| formula | symmetry | case | functional | remark | result |
|---|---|---|---|---|---|
| Cd3SSeTe | P3m1 | Bi_Te, biaxially strained by -1.5% in the ordered crystal's own (0001) plane, 1 out of 4 | GGA-PBEsol | doubtful: the moment doesn't fit the electron count, so bands are partly filled on this k-mesh | theoretical gap between the highest occupied and lowest unoccupied levels 0.000 eV |
| GeSb2Se2Te2 | - | neutral Ge_Sb (next to 6 Te) in a sheet, 28-atom supercell | GGA-PBE | - | net μ_spin per cell 0.998 Bohr magnetons; highest spin magnetic moment among all atomic sites 0.088 Bohr magnetons |
| Sn4GeSeTe4 | Cm | neutral Ge_i, 30-atom supercell | GGA-PBE | - | theoretical gap between the highest occupied and lowest unoccupied levels 0.000 eV |
| HfMoN2 | Pnnm | (100) surface, 5.0 Å film | GGA-PBEsol | - | surface energy per unit area 2.29 J m-2 |
| Ga2TeSe | R3m | sheet, 3 layers | PBE+D3(BJ) | doubtful | E_vac − E_CBM 3.88 eV |
| Zn4SeTe3 | P-4m2 | neutral V_Zn (next to 4 Te), supercell size: 32 atoms, reference: pure elements | GGA-PBEsol | - | formation energy 2.18 eV |
| BaZrO3 | I4/mcm | Sc_Zr, 1 out of 6 | r²SCAN | - | energy of substitution 2.72 eV |
| HfTiSi2 | P21/m | (010) surface, 7.4 Å film | GGA-PBE | doubtful: it includes the strain energy of another functional's geometry | surface energy per unit area 1.93 J m-2 |
| SnSi2CGe2 | Imm2 | - | PET-OMAD-S (machine-learned potential) | - | min. optical phonon freq. at Γ (imag. as negative) 96.39 cm^-1 |
| ZnCdP2O6 | R3 | - | SevenNet-0+D3(BJ) (machine-learned potential) | doubtful: the cell and its end members may not have kept one structure | ΔH_mix relative to CdPO3 (R3) and ZnPO3 (R3) 11.55 meV per atom |
| InGaNSb | P3m1 | - | GGA-PBEsol | - | volume 21.4 Å³/atom |
| Mg3Pt2Al | Fd-3m | - | GGA-PBE | - | electronic density of states near the Fermi level (within about 0.4 eV) 0.373 states/eV per atom |
| CsCl-type PdCu | - | (110) face, t_film = 10.5 Å | PET-MAD-S 1.6 (machine-learned potential) | - | surface energy per unit area 1.65 J m-2 |
| ZnCdTi2O6 | R3 | - | GGA-PBE | - | highest phonon frequency at q = 0 for the cell used in the calculation 682.4 cm^-1 |
| ZrO2 | - | (001) film, about 8 Å thick, with Sn for the outermost Zr | HSE06@PBE | - | IP 7.41 eV |
| Ge3Si3N8 | Cc | - | MACE-MPA-0+D3(BJ) (machine-learned potential) | - | compression modulus 193 GPa |
| Co6Cu | R-3m | - | SevenNet-l3i5 (machine-learned potential) | without LO-TO splitting | maximum zone-center phonon frequency (no LO-TO splitting) 282 cm^-1 |
| W3MoTe4Se4 | Pm | - | GGA-PBE | - | electronic density of states near the Fermi level (within about 0.4 eV) 0.277 states/eV per atom |
| CrTe | - | slab model of the (10-10) surface, approximately 10 Å thick | LDA | - | work function Φ 4.68 eV |
| Ga2SeS | R3m | - | PBE+D3(BJ) | - | theoretical minimum vertical band gap 1.108 eV |
| Hf4AuAgAl6 | C2/m | neutral Au_Hf (next to 2 Ag, 9 Al, 1 Au and 4 Hf), 36-atom supercell | GGA-PBEsol | - | average outward displacement of the defect's nearest neighbors 0.016 Å; displacement d_max of the most displaced host atom 0.150 Å |
| Ge2SiN4 | P21/m | (010) face, t_film = 7.6 Å | PW91 | doubtful: it includes the strain energy of another functional's geometry | surface energy per unit area 2.15 J m-2 |
| Na2SiO3 | Cmc21 | N_O (4-fold site), 1 out of 18 | LDA | - | energy of substitution 5.22 eV |
| TaNbC2 | P-6m2 | Ti_Nb, 1 out of 8 | GGA-PBEsol | - | electronic density of states near the Fermi level (within about 0.4 eV) 0.385 states/eV per atom |
| CoPd2Ni | Pmm2 | - | RPBE | - | electronic density of states near the Fermi level (within about 0.2 eV) 1.042 states/eV per atom; average electron speed at the Fermi level 2.979 10⁵ m/s; degree of spin polarisation around EF -73.60 %; highest spin magnetic moment among all atomic sites 1.952 Bohr magnetons |
| Au | - | (111) film, about 12 Å thick, with Ni for the outermost Au | GGA-PBEsol | - | net spin moment 0.23 μ_B/atom |
| Al6As4BiSb | C222 | - | GGA-PBEsol | doubtful | one-third of the trace of the high-frequency dielectric tensor 11.32 |
| SnGeSi4 | Imm2 | - | GGA-PBE | - | isotropic aggregate VP 6.148 km/s; aggregate shear-wave velocity VS 3.707 km/s; Debye temperature from elastic constants 427.1 K |
| Ba4Cl5F3 | Pm | - | GGA-PBEsol | - | average distance between F and its 3 nearest neighbours 2.669 Å; average distance between Cl and its 3 nearest neighbours 3.084 Å |
| Ga3Te2Se | C2/m | - | PET-MAD-S 1.6+D3(BJ) (machine-learned potential) | - | ΔEf -0.50 eV per atom |
| Y2Sc3N5 | I4/mmm | (110) face, t_film = 7.0 Å | GGA-PBEsol | - | ⟨dNN⟩ 2.219 Å; film thickness (nucleus to nucleus) 4.799 Å; minimum distance between any two atoms 2.136 Å |
| InGaAl2P2N2 | Pm | - | GGA-PBE | - | average distance between N and its 4 nearest neighbours 2.079 Å; average distance between P and its 4 nearest neighbours 2.366 Å |